Σ5 (210)[001] symmetric tilt coincidence-site-lattice boundary in CsCl-type NiAl with Mn occupying the Al site, one solute atom per 0.73 nm² by PBEsol (remark: not checked against measurements) => segregation energy from a substitutional site in bulk NiAl (negative if bound) (most stable site) -0.26 eV